Computed values

According to HSE06-D3(BJ)//r2SCAN+rVV10 with a ωB97M-V cluster correction, the reaction SiH3(g) + H* → SiH4(g) (abstraction by a radical) at a surface Si atom that is rebonded to a step on H-covered Si(001)-2×1 with rebonded SB steps (4.73 nm² cell) (remark: r2SCAN+rVV10 missed its lab check on barriers; a barrierless path may exist; the surface has already gained unpaired spins) has a ΔE‡ (from the adsorbed state) of 0.60 eV.

According to r2SCAN+rVV10, the reaction O-SnCl3* + H2O → O-SnCl2(OH)* + HCl (co-reactant's ligand exchange; following O-H* + SnCl4 → O-SnCl3* + HCl; the grafted Sn is bonded to one O of the surface) on α-cristobalite SiO₂(101) surface with 4.9 single silanol groups/nm² (cell area 1.63 nm²) (remark: this method missed its lab check on barriers) has an intrinsic activation energy (adsorbed state to transition state) of 1.01 eV, a ΔE_TS (vs. separated reactants) of -0.07 eV, a transition-state energy relative to the adsorbed products of 0.04 eV and an overall barrier height including desorption, max(E_j − E_i) over all states i and later states j of 1.47 eV.

At the HSE06-D3(BJ)//r2SCAN+rVV10 level, the etch step (*Ge)SiI3 + HF(g) → *GeH + SiI3F(g) (HF breaking the last Si-Ge back bond) on H-terminated Ge(111) (one H per surface Ge atom) (cell area 1.25 nm²) (remark: r2SCAN+rVV10 missed its lab check on barriers; a lower path may exist) shows a barrier height ΔE‡ above the adsorbed pre-reaction complex of 2.15 eV, a ΔE_TS vs. isolated reactants of 1.94 eV and a transition-state energy relative to the adsorbed products of 2.54 eV.

According to r2SCAN+rVV10, the ligand transfer F* + AlCl3 → Cl* + AlFCl2, which hands Cl to a top Hf atom (originally bonded to 5 F and 1 O) on amorphous-phase HfO₂, θ(F) = 6.7 nm⁻² (1.19 nm² supercell) (remark: this method missed its lab check on barriers; a higher saddle may lie on the way; one patch of a glass that a learned potential made; the barrier may be largely the molecule's release from another site; the saddle may be that of another motion; the surface is metastable, as it has a lower form) has a barrier height measured from the adsorbed state of 0.46 eV, a ΔE_TS (relative to the separated reactants) of -1.77 eV, an E_TS − E_products(ads) of 0.35 eV and a highest overall barrier between any state and a later state, with the desorption step counted of 2.25 eV.

According to r2SCAN+rVV10, the etch step (*N)Si(OH)3 + H2O(g) → *NH + Si(OH)4(g) (H2O breaking the last Si-N back bond; once the site has reacted with 2 H2O) on β-Si3N4(0001) with 6.0 OH and 6.0 NH per nm² (1.50 nm² cell) (remark: this method missed its lab check on barriers; the reference surface relaxed to a lower form; the surface is metastable, as it has a lower form) has a barrier height ΔE‡ above the adsorbed pre-reaction complex of 1.85 eV, a ΔE_TS vs. isolated reactants of 1.17 eV and a transition-state energy relative to the adsorbed products of 2.38 eV.

At the HSE06-D3(BJ)//r2SCAN+rVV10 level, the reaction PH3(g) → PH2* + H* (dissociative adsorption; PH2 goes to the Si atom and H to the Ge atom) at the two atoms of one dimer (bare Si and bare Ge) on clean 2×1 surface of pseudomorphic Si₀.₅Ge₀.₅(001) with the Si in-plane lattice parameter (in-plane strain −2.0%) (2.36 nm² supercell) (remark: r2SCAN+rVV10 missed its lab check on barriers; one random arrangement of the alloy) shows a ΔE‡ (from the adsorbed state) of 0.97 eV, an energy of the transition state above the separated reactants of -0.40 eV and an E_a,rev of 1.50 eV.

According to r2SCAN on r2SCAN+rVV10 geometries, the reaction Si-H + NH3 → Si-NH2 + H2 of one molecule with one Si-H bond in hydrogenated amorphous Si network (H₁₂Si₁₀₈) in which 10% of the atoms are H (cleaving one typical 1.5 Å bond, attacked Si center with r_Si–H = 1.50 Å and r_Si–Si = 2.35/2.36/2.36 Å, leaving H coordinated by 1 Si) (remark: barely checked against measurements; a learned potential made the glass; probably about 0.2 eV too low, to judge by coupled cluster on molecules; the highest of 2 saddles) has a barrier height from the molecule's lowest-energy configuration adjacent to the bond of 0.37 eV.

At the HSE06-D3(BJ)//r2SCAN+rVV10 level, the etch step *Al + *OH + HF(g) + H2O(g) → *Al-F + H2O(g) + H2O(g) (HF turning OH into H2O, with H2O as the proton's relay) on hydroxylated Al₂O₃(0001) facet (alpha phase, bridge-site OH at 15.3 per nm²) (1.37 nm² supercell) (remark: not checked against measurements; a lower path may exist; a surface atom is also pulled from its site) shows a barrier height measured from the adsorbed state of 1.73 eV, a ΔE_TS (relative to the separated reactants) of 0.44 eV and an E_TS − E_products(ads) of 0.32 eV.

At the rev-vdW-DF2//r2SCAN+rVV10 level, the etch step (*As)2(*AsH)GaBr → the surface without it + GaBr(g) (GaBr leaving; once the site has reacted with 1 HBr) on clean GaAs(110) surface (cell area 1.35 nm²) (remark: not checked against measurements; a spin crossing wasn't calculated; a structure isn't fully relaxed; it's only for a move to another site; the saddle may be that of another motion) shows an activation barrier of 2.24 eV and a transition-state energy relative to the adsorbed products of 0.99 eV.

At the HSE06-D3(BJ)//r2SCAN+rVV10 level, the reaction H2(g) + Cl* → H* + HCl(g) (exchange with a surface group; the molecule's H atom bonds to the surface group's Cl atom, and the rest of the molecule stays on the surface) at a surface Al atom on otherwise clean AlN(10-10) (a neighbouring N bears H, 1.23 nm² cell) (remark: not checked against measurements; no saddle was found) shows a ΔE‡ (from the adsorbed state) of 2.79 eV.

According to HSE06-D3(BJ)//r2SCAN+rVV10, the reaction Cl* + H* → HCl(g) (recombinative desorption) at two bonded surface atoms (Ga-Cl and Sb-H) on otherwise clean GaSb(110) (1.58 nm² cell) (remark: r2SCAN+rVV10 missed its lab check on barriers) has a reaction barrier of 1.37 eV and a barrier for the back reaction of the adsorbed products of 0.52 eV.

According to RPBE//r2SCAN+rVV10, the ligand transfer Cl* + HCOOH → HCOO* + HCl, which hands HCOO to a top Cu atom (originally bonded to 3 Cl) on CuCl (110) (1.60 nm² supercell) (remark: r2SCAN+rVV10 missed its lab check on barriers; a lower path may exist; the whole slab distorted, so it may not be the real surface) has a barrier height measured from the adsorbed state of 1.38 eV, a ΔE_TS (relative to the separated reactants) of 1.40 eV and an E_TS − E_products(ads) of 0.52 eV.